Simulation summary

## Al4CdP4Te (R3m, no. 160)
HSE results
volume per atom: 23 Å³ per atom

## Ge2MgYZn (P3m1, no. 156)
MACE-MPA-0 (machine-learned potential) results
volume per atom: 22 Å³ per atom